At the PET-MAD-S 1.6 (machine-learned potential) level, Cu2AlBSe4(1 0 0) [I-4, No. 82] (10.8 Å film) shows a γ_surf of 0.87 J/m2.